## ZrO2 with the monoclinic P21/c structure, Gd acceptors on 6.25% of the cation sublattice, O-site vacancies (1.56%) providing charge compensation, in-plane cell vectors of the polar phase's (001) plane scaled by -2% biaxial strain, own orientation of lowest energy, one special quasi-random Zr30Gd2O63 cell
r²SCAN+rVV10 results
remark: not checked against measurements
shortest edge length of the pseudo-cubic unit cell: 4.986 Å
pseudocubic lattice parameter bpc, with apc ≤ bpc ≤ cpc: 5.171 Å
longest cell edge in the pseudocubic setting: 5.413 Å

## polar Pca2₁ HfO2 containing Ba on 3.12% of cation sites together with compensating O-site vacancies on 1.56% of O sites, in-plane cell vectors of the polar phase's (001) plane scaled by -2% biaxial strain, own orientation of lowest energy, one special quasi-random Hf31BaO63 cell
LDA results
remark: not checked against measurements
shortest edge length of the pseudo-cubic unit cell: 4.879 Å
pseudocubic lattice parameter bpc, with apc ≤ bpc ≤ cpc: 5.098 Å
longest cell edge in the pseudocubic setting: 5.220 Å